r²SCAN run on In3Sr (P6_3/mmc), (0001) slab, top layer In3Sr, then In3Sr finished: mean in-plane tensile surface stress = 0.3 N/m